At the a mean-field microkinetic model on rev-vdW-DF2 (worse than guessing on published processes) level, thermal ALD of Ni2Si on Ni-terminated δ-Ni2Si(100) (axes b < a < c) from Ni(CH2CHCH2)Cp, then Si2H6 (doses: 10 Pa for 2 s then 100 Pa for 10 s, with 5 s purges) (remark: this model missed its lab check; growth from the precursor alone may be false; the precursor already loosens a ligand as it lands; the model has no sink for the precursor's carbon, so any that stays limits growth; saturation is unsure, as dense layers rebuild the surface; no growth of Ni2Si, with solid C favoured; that may be false, as this functional puts deposition too far uphill) shows a net growth per cycle (GPC) of Ni at 100 °C of 0.00 atoms/nm², a net growth per cycle (GPC) of Si at 100 °C of 0.0072 atoms/nm², a net growth per cycle (GPC) of Ni at 200 °C of 0.00 atoms/nm², a net growth per cycle (GPC) of Si at 200 °C of 0.00 atoms/nm², a net growth per cycle (GPC) of Ni at 300 °C of 0.00 atoms/nm² and a net growth per cycle (GPC) of Si at 300 °C of 0.00 atoms/nm².
At the a mean-field microkinetic model on r²SCAN+rVV10//rev-vdW-DF2 (worse than guessing on published processes) level, thermal ALD of NiSi2 on Si-terminated NiSi2(111) from Ni(tmeda)Cl2, then Si2Cl6, then H2 (doses: 10 Pa for 2 s then 100 Pa for 10 s then 100 Pa for 10 s, with 5 s purges, tmeda: tetramethylethylenediamine) (remark: this model missed its lab check; growth from the precursor alone may be false; the model has no sink for the precursor's carbon, so any that stays limits growth; some by-products' volatility is assumed; the precursor may be bound too weakly, as this method favours another spin; saturation is unsure, as dense layers rebuild the surface; no growth of NiSi2; that may be false, as this functional puts deposition too far uphill) shows a net growth per cycle (GPC) of Ni at 200 °C of 0.00 atoms/nm² and a net growth per cycle (GPC) of Si at 200 °C of 0.00 atoms/nm².
At the a mean-field microkinetic model on rev-vdW-DF2 (worse than guessing on published processes) level, thermal ALD of NiSi on Ni/Si-terminated NiSi(111) from NiCp2, then SiH4, then H2 (doses: 10 Pa for 2 s then 100 Pa for 10 s then 100 Pa for 10 s, with 5 s purges) (remark: this model missed its lab check; the model has no sink for the precursor's carbon, so any that stays limits growth; no growth of NiSi, with solid SiC favoured; that may be false, as this functional puts deposition too far uphill; not yet steady) shows a net growth per cycle (GPC) of Ni at 100 °C of 0.00 atoms/nm², a net growth per cycle (GPC) of Si at 100 °C of 0.00 atoms/nm², a net growth per cycle (GPC) of Ni at 200 °C of 0.00 atoms/nm² and a net growth per cycle (GPC) of Si at 200 °C of 0.00 atoms/nm².